DFT results

At the rev-vdW-DF2 level, the band of the Si-H stretch of SiH3 bonded to Si (one mode per cell) at the reacting site before the step SiH3* → SiH* + H2(g) (at two bonded surface atoms (Si-SiH3 and Si-H)) on otherwise H-terminated Si(110) (1.3 nm² cell) shows an average length of the stretching bonds of 1.491 angstrom.

According to rev-vdW-DF2, the band of the O-H stretch of weakly hydrogen-bonded OH bonded to Si (2 modes per cell) at the reacting site before the step O-H* + SiMe2(NMe2)2 → O-SiMe(NMe2)2* + CH4 on low-cristobalite SiO₂(101) (single-silanol coverage: 4.9 nm⁻²) (1.6 nm² cell) has an average length of the stretching bonds of 0.981 angstrom.

At the PBEsol level, the band of the C-H stretch of CH3 bonded to O (one mode per cell) at the reacting site after the step O-H* + Hf(MeCp)2Me(OMe) → O-Hf(MeCp)2(OMe)* + CH4 on hydroxylated α-Al2O3(0001), with 15.3 bridging OH per nm² (1.4 nm² cell) (remark: the product may have lower forms) shows an average length of the stretching bonds of 1.109 angstrom.

According to PBEsol, the band of the Hf-O stretch of OH bonded to Hf and Zn (mixed with the skeletal bend at Zn bonded to C and two O; one mode per cell) at the reacting site after the step O-H* + ZnEt2 → O-ZnEt* + C2H6 on hydroxylated monoclinic HfO₂(1̄11) slab carrying 2.3 bridging and 2.3 terminal OH groups per square nanometer (1.3 nm² cell) (remark: the product may have lower forms) has an average length of the stretching bonds of 2.084 angstrom.

At the rev-vdW-DF2 level, the band of the C-H stretch of CH3 bonded to N (the 2nd highest in wavenumber of 3 such; one mode per cell) at the reacting site after the step N-H* + HfCp(NMe2)3 → N-Hf(C5H5)(NMe2)2* + HNMe2 on β-Si3N4(0001) with 6.0 NH2 and 6.0 NH per nm² (1.5 nm² cell) (remark: the product may have lower forms) shows an average length of the stretching bonds of 1.100 angstrom.

At the PBEsol level, the band of the Si-O stretch of OH bonded to Si (mixed with the motion of the slab's own bonds; the lower in wavenumber of 2 such; 11 modes per cell) on OH-functionalized 4H-SiC(0001) with one group per top-layer Si atom (1.0 nm² cell) (remark: an idealized termination) shows an average length of the stretching bonds of 1.665 angstrom.

According to rev-vdW-DF2, the band of the symmetric C-H stretch of CH2 bonded to C and S (one mode per cell) at the reacting site after the step EtSH → SEt* + H* (EtSH dissociates at a bond to H) on bare Ru(0001) surface (1.0 nm² cell) (remark: the product may have lower forms) has an average length of the stretching bonds of 1.102 angstrom.

According to PBEsol, the band of the S-H stretch of SH2 bonded to Zn (the 4th highest in wavenumber of 6 such; one mode per cell) on H₂S-covered zinc-blende ZnS(110) (one molecule per topmost Zn, degree of dissociation into SH and H equal to 1/3) (1.2 nm² cell) has an average length of the stretching bonds of 1.393 angstrom.